Simulation summary

Compound  Symmetry  Case  Method  Remark  Result
hexagonal Zr₅CdPb₃ intermetallic  #193  at the r2SCAN equilibrium geometry  r2SCAN + SOC  -  average carrier speed at the Fermi level 3.05 ×10⁵ m/s
monoclinic HfO₂  #14  N interstitial complexed with the H interstitial, charge +1, spin 1/2, about C1 symmetry, nucleus: Hf with 7 O at 2.05 to 2.33 Å and 1 N at 2.18 Å, 2.18 Å from the atom with the most spin  r2SCAN on HSE06 geometries  this charge is never the stable one; the isotropic part lacks core polarization  ¹⁷⁷Hf isotropic hyperfine parameter a_iso -12.9 MHz; axial part (A∥ − A_iso)/2 of the ¹⁷⁷Hf hyperfine tensor 0.37 MHz
gas-phase dissociative ionization e⁻ + Sc(OMe)2 → Sc(OMe)⁺ + OCH3 + 2 e⁻  -  -  B2GP-PLYP-D3(BJ)//ωB97X-D3(BJ)  not checked against measurements  0 K thermochemical limit for the reaction 10.97 eV
Co in place of Si at the CoSi(001) (B20) / TiN(111) (Ti-terminated) coincidence interface  -  single antisite per 1.15 nm², domain-matched 6:15 in surface cells, rotated 0°, residual strain of 1.5% and -2.4% in the TiN  r²SCAN  this method missed its lab check; an idealized interface, with no sites tried inside the TiN; the host has moments that may be an artifact; the interface was relaxed in a higher electronic state; the conductor would break within itself first  Rice–Wang change in the work of separation per antisite atom on the CoSi fracture surface (negative if embrittling) 0.51 eV; change in the ideal work of separation per unit area, antisite on the CoSi fracture surface 0.07 J/m2
SiCl₂CH₂CHCH₂* on Si-terminated NiSi₂(111)  -  -  rev-vdW-DF2  -  d_min(C–Si), adsorbate C to surface Si 1.95 Å; shortest bond from adsorbate Si to surface Si 2.34 Å; maximum C-C bond length within the adsorbate 1.57 Å; intramolecular C–Si bond length of the adsorbed species 1.89 Å; maximum Si–Cl bond distance in the adsorbate 2.09 Å
antipolar orthorhombic (Pbca) HfO2 with Fe on 12.5% of the cation sites and compensating vacancies on 3.12% of the O sites  -  stress-free, one quasi-random Hf28Fe4O62 cell  HSE06 on r2SCAN+rVV10 geometries  not checked against measurements; an electronic state is unsure  ΔE relative to the polar Pca2_1 phase 5.0 meV per formula unit
oxygen vacancy (V_O) close to the interface between amorphous HfO₂ and amorphous Al₂O₃  -  at a depth of 4.1 Å in amorphous HfO₂ from interface 2, 3-fold coordinated by Hf  HSE  one site in one model; the glass itself may hold the carrier; this method missed its lab check; includes rebonding  vertical CTL (0 → +1) referenced to the VBM of a-HfO₂ 3.50 eV; lattice relaxation energy following the vertical 0 → +1 transition 1.32 eV; ΔQ between the relaxed geometries of charge states +1 and 0 14.0 amu^½ Å
Hf₀.₅Zr₀.₅O₂ + 3.12 at.% Ca (cation basis), orthorhombic Pbca, antipolar, with 1.56% of O sites empty to balance the dopant charge  -  Zr₁₆Hf₁₅CaO₆₃ SQS supercell, one configuration, matched to the polar phase's (111) plane at +3% biaxial strain, own lowest-energy orientation  DFT-LDA  not checked against measurements  ΔE relative to the polar Pca2_1 film 2.9 meV per formula unit
the aqueous cleavage of the Sc-N bond of Sc(OH)2(H2O)-NHSc(OH)2(H2O) (a cluster model of ScN) by OH⁻  -  3 further explicit waters, etchant at 1 mol/L, hydrolysis  ωB97M-V/C-PCM//B3LYP-D4  this method missed its lab check; the metal has fewer neighbors than in many solids, so may react far more easily than its film; the metal may hold too few waters; ωB97M-V's barriers on metals are below measured ones; forms with a further bridge, which can be much lower, were left out  maximum Gibbs energy rise from the reactants or any minimum to a later transition state at 25 °C 46.0 kJ mol⁻¹; log10 of the per-bond transition state theory rate in s⁻¹ at 25 °C in 1 M etchant 4.7
monoclinic ZrO₂  #14  substitutional Ti on the Zr site complexed with substitutional Si on the Zr site, charge 0, C1 symmetry, atom: the defect's Si, with 4 O and 1 Ti as neighbours  r²SCAN  the structure may be metastable in r2SCAN  Einstein frequency along the stiffest axis (all other atoms fixed) 645 cm⁻¹; single-atom vibrational frequency along the axis of intermediate stiffness with all other atoms frozen 627 cm⁻¹; lowest principal Einstein frequency of the atom with the rest of the lattice held fixed 512 cm⁻¹
cubic hafnium nitride HfN  #225  random distribution of Ta on the Hf sublattice, 6% of Hf sites, equivalent to 2.9 per 100 total lattice sites  GGA-PBEsol  -  density ρ 14.2 g/cc; ΔV/V0 vs. the defect-free crystal with equal site count (uncertainty ≥ 0.5 percentage points) -0.5 %
H-covered Si(001)-2×1, with its top two layers of Ge  -  reaction H* + H* → H2(g) (recombinative desorption) at neighbouring atoms of two dimers in one row (Ge-H and Ge-H), 2.36 nm² slab cell  r2SCAN+rVV10  -  transition-state interatomic distance of the H–H bond made in the reaction 0.78 Å; TS bond length of the shorter of the two Ge–H bonds that are cleaved 2.41 Å; TS bond length of the longer of the two Ge–H bonds that are cleaved 2.42 Å; lower bound on the imaginary vibrational wavenumber of the transition state 161 cm⁻¹
bare TiN(100)  -  reaction [C4H9S]* + MoOF4 → F* + [C4H9S]MoOF3* at a full inhibitor layer of butanethiol (bound by BuSH → C4H9S* + ½ H2; 5.6 per nm²), 1.78 nm² cell, gas at 10 Pa  transition-state theory on r2SCAN+rVV10  not checked against measurements; from a constrained structure, not a true saddle; in the adsorbed product the ligand only bridges to the surface; its electronic state is in doubt; other bonds change too; the adsorbed precursor is ionized, so this holds only at about one per cell; the product can fall back, so it assumes a further step that takes 1 s; the reference layer relaxed to a lower form; the top may be a constrained point on the way into the layer; with estimated vibrations  log10 of the net turnover frequency in s⁻¹ at 250 °C, neglecting competing reactions -6.0; log10 of the net turnover frequency in s⁻¹ at 400 °C, neglecting competing reactions -4.6; log10 of the net turnover frequency in s⁻¹ at 550 °C, neglecting competing reactions -4.3
gaseous Te(NMe2)  -  -  ωB97M-V//PBE0-D3(BJ)  -  ground-spin-state multiplicity 2
Sm-type Li  -  at the r2SCAN equilibrium geometry  GGA-PBEsol  -  ballistic-limit conductance per cross-sectional area, current crossing the (0001) plane 0.782 ×10¹⁵ S/m²; ballistic-limit conductance per cross-sectional area, current crossing the (10-10) plane 0.757 ×10¹⁵ S/m²; ballistic-limit conductance per cross-sectional area, current crossing the (11-20) plane 0.781 ×10¹⁵ S/m²; ballistic-limit conductance per cross-sectional area, current crossing the (10-11) plane 0.757 ×10¹⁵ S/m²
amorphous InGaZnO₄ quenched at 3 K/ps  -  Zn atom (bonded to 4 O; 2.80 Å from the defect) at an O vacancy (charge +2; the missing O was bonded to 3 In; nearest metals In at 2.2 Å, In at 2.3 Å, In at 2.4 Å, Zn at 2.8 Å and Ga at 3.4 Å)  r²SCAN  not checked against measurements; a learned potential made the glass; includes a lasting rearrangement of the glass; without the cell's charged background, about 0.2 eV higher per unit of positive charge; with the core hole its sign may differ  initial-state Zn 1s core-level binding energy shift relative to the Zn average in the defect-free film -0.29 eV; initial-state Zn 1s core-level shift (CLS) from the same atom's binding energy in the pristine structure 0.34 eV
pristine (110) facet of Ta  -  ordered monolayer of the thiol C2H6S (R-SH → RS* + ½ H2, R = ethyl), 5.21 molecules per square nanometre, with 2 in the computational cell  r2SCAN+rVV10 on rev-vdW-DF2 geometries  not checked against measurements  energy change per molecule on reaction of the gas with the uncoated surface (negative if energy is released) -3.02 eV; Φ_bare 5.02 eV
t-Hf₀.₅Zr₀.₅O₂ (112) slab in vacuum (P42/nmc, 8 cation layers)  -  top and bottom each with 1 replacement(s) of one O by 2 Cl per 37 Å² cell, alternating atomic layers of Hf and Zr, (hkl) in the 3.6 × 3.6 × 5.2 Å setting  r2SCAN+rVV10  not checked against measurements; the film left that phase as it relaxed, and what it became depends on the search  vertical distance from cation layer 1 to cation layer 2, counted from the surface and averaged over the upper and lower faces 1.527 Å; vertical distance from cation layer 2 to cation layer 3, counted from the surface and averaged over the upper and lower faces 2.085 Å; vertical distance from cation layer 3 to cation layer 4, counted from the surface and averaged over the upper and lower faces 1.587 Å; vertical distance from cation layer 4 to cation layer 5, counted from the surface and averaged over the upper and lower faces 2.056 Å
zinc-blende GaSb  #216  substitutional N on the Sb site  r2SCAN+rVV10  a lower state may be missing  unpaired-electron count n_unp at a net charge of 0 0.0
interstitial H near the a-SiO₂/a-InGaZnO₄ interface  -  site in a-InGaZnO₄ at 1.9 Å from interface no. 2, coordinated by 1 O in the +1 state and by 1 O in the -1 state  r²SCAN  one site in one model; a metastable level in HSE06; the glass itself may hold the carrier; the H stays a proton, with its electrons on the stack's own atoms; the same calculation in HSE06 missed its lab check  E(0/-1) − EV, with EV of amorphous InGaZnO₄ 1.38 eV
amorphous indium gallium zinc oxide with an atomic ratio of In:Ga:Zn = 4:2:3  -  O atom (bonded to 1 In, 2 Ga and 1 Zn; to 1 In, 1 Ga and 1 Zn without the defect; 2.51 Å from the defect) at interstitial H (charge -1; as a hydroxyl; nearest metals Zn at 2.5 Å, In at 2.7 Å, In at 2.7 Å, In at 2.9 Å and Ga at 3.1 Å)  LAK on r2SCAN geometries  such values missed their lab check; a learned potential made the glass; it may ionize in a larger cell; metals trap two of the electrons, and in HSE06 such forms are almost never as stable as charge +1  ¹⁷O quadrupolar coupling constant C_Q 1.97 MHz
orthorhombic LuPdGa intermetallic  #62  after r2SCAN structural relaxation, unit cell with b < a < c  GGA-PBEsol  -  average carrier speed at the Fermi level 5.30 ×10⁵ m/s
amorphous oxide of In and Zn in the atomic ratio 2:1  -  Zn atom (bonded to 4 O; 3.79 Å from the defect) at an O vacancy holding two H (charge 0; as two H on metals; the missing O was bonded to 4 In; nearest metals In at 2.1 Å, In at 2.2 Å, In at 2.7 Å, In at 3.0 Å and In at 3.5 Å)  LAK on r2SCAN geometries  such values missed their lab check; a learned potential made the glass; the structure isn't a minimum in HSE06  ⁶⁷Zn quadrupole coupling constant (C_Q) -11.3 MHz
ferroelectric o-phase (Pca21) Hf₀.₅Zr₀.₅O₂ (001) layer between two grounded W (110) contacts  -  8 cation planes thick, ordered alloy, bcc W strained to fit the film, abrupt single-domain model, polarization counted from cubic fluorite, with W in place of all the outermost cations and 1 O added for each outermost cation at its top interface  TASK on r2SCAN+rVV10 geometries  not checked against measurements; such voltages were far off in lab checks, mostly with the wrong sign  built-in voltage Vbi (top minus bottom electron barrier, D = 0) 0.15 V